Task: estimate the r2SCAN+rVV10 result for the ligand transfer F* + SiHCl(CH3)2 → Cl* + SiHF(CH3)2, which hands Cl to a top Al atom (originally bonded to 3 O and 3 F) on F-terminated α-Al2O3(0001) (15.3 F/nm²) (periodic surface cell, 1.37 nm² in area).
Answer: Cl-Al distance at the transition state (a bond that the reaction forms) 2.28 Å, Si-F distance at the transition state (a bond that the reaction forms) 1.97 Å, Si-Cl distance at the transition state (a bond that the reaction breaks) 2.67 Å, F-Al distance at the transition state (a bond that the reaction breaks, shorter of two) 1.82 Å, F-Al distance at the transition state (a bond that the reaction breaks, longer of two) 2.36 Å and lower bound on the transition state's imaginary frequency 138 cm-1